Calculated properties

Task: estimate the DD-r²SCANH result for Hf2Sc2O7 in C2/m.
Answer: calculated band-gap energy 7.27 eV

Q: What does HSE give for AlYN2 in P3m1 (-1.5% strain applied along the [1-100] axis)?
A: The calculated band-gap energy is 2.85 eV.

Task: estimate the r²SCANh+SOC result for SrCa3Te2S2 in Cmmm (+0.75% biaxial strain in the (001) plane).
Answer: calculated band-gap energy 2.64 eV

Q: What does HSE give for AuPd6Pt in Fm-3m?
A: The calculated band-gap energy is 0.00 eV.

Task: estimate the HSE result for ordered NbGa0.5Al1.5 in R-3m.
Answer: calculated band-gap energy 0.00 eV

Task: estimate the HISS result for Ga2Sr3Se6 in I4/mmm.
Answer: calculated band-gap energy 0.00 eV

Q: What does AM05 give for Ga2AlAsBi2 in P3m1?
A: The calculated band-gap energy is 0.00 eV.

Q: What does GGA-PBEsol give for MgZnSe2 in P3m1 (at 4.5 GPa)?
A: The calculated band-gap energy is 1.82 eV.

Q: What does HSE give for Bi3Hf4Zn4Sb in I4mm?
A: The calculated band-gap energy is 0.00 eV.

Q: What does PBEsol0 give for TaNS in R-3m?
A: The calculated band-gap energy is 2.14 eV.

Q: What does r²SCAN give for YSbO3 in R3m?
A: The calculated band-gap energy is 4.00 eV.

Q: What does HSE give for ZnPt2Rh in C2/m?
A: The calculated band-gap energy is 0.00 eV.

Task: estimate the HSE result for Al2BPAs2 in P3m1 (-0.5% (0001) biaxial strain).
Answer: calculated band-gap energy 1.16 eV

Q: What does HSE give for defect chalcopyrite In2ZnSe4?
A: The calculated band-gap energy is 1.95 eV.
Experimentally, In2ZnSe4 (I-4) has a band gap of 1.82 eV (defect chalcopyrite, photoelectric).

Task: estimate the B3PW91 result for IrHfLiGe in F-43m (under +1.5% shear between [001] and [110]).
Answer: calculated band-gap energy 2.18 eV

Q: What does r²SCAN give for ZnAgAuPt in P4mm?
A: The calculated band-gap energy is 0.00 eV.

Task: estimate the GGA-PBEsol result for LaTi2TaO8 in I-4m2.
Answer: calculated band-gap energy 2.55 eV

Task: estimate the LDA result for AlNi4La in Cmmm.
Answer: calculated band-gap energy 0.00 eV

Q: What does HSE give for Mo2NbC in Cmcm (same cell size and shape as NbV2C)?
A: The calculated band-gap energy is 0.00 eV.

Task: estimate the evGW0@r²SCAN result for ordered AuBr0.5I0.5 in P-421m (+0.5% strain applied along the [110] axis).
Answer: calculated band-gap energy 2.59 eV

Task: estimate the MS-B86bl result for AlAg3B8 in P6/mmm.
Answer: calculated band-gap energy 0.00 eV

Task: estimate the HISS result for ordered Cs0.5K0.25Rb0.25AuSe in Imm2 (+2% strain applied along the [100] axis).
Answer: calculated band-gap energy 2.88 eV

Task: estimate the HSE result for BaGe2Te3 in P-3m1.
Answer: calculated band-gap energy 1.54 eV

Task: estimate the HSE12 result for GaHf3Co4 in Im-3m.
Answer: calculated band-gap energy 0.00 eV

Q: What does r²SCAN give for PtSe2 in Fd-3m?
A: The calculated band-gap energy is 0.96 eV.
Measurements on PtSe2 (1T, P-3m1) find a band gap of 0.62 eV (film, bilayer, scanning tunneling spectroscopy).

Task: estimate the EV93 result for Mg7CdO8 in Cmmm.
Answer: calculated band-gap energy 3.05 eV

Q: What does BEEF-vdW give for GaSi3C3N in Pm?
A: The calculated band-gap energy is 2.79 eV.

Q: What does HSE12 give for MgCd3S2Te2 in Amm2?
A: The calculated band-gap energy is 1.92 eV.

Q: What does GGA-PBEsol give for Bi2CoO6 in P-31m (+0.8% strain applied along the [0001] axis)?
A: The calculated band-gap energy is 0.00 eV.

Q: What does HSE give for Al3RhNi in Cmcm?
A: The calculated band-gap energy is 0.00 eV.

Task: estimate the GGA-PBEsol result for La5AgS8 in F-43m.
Answer: calculated band-gap energy 2.00 eV

Task: estimate the HSE03 result for NiPtRu2 in Cmmm (+2.4% (100) biaxial strain).
Answer: calculated band-gap energy 0.00 eV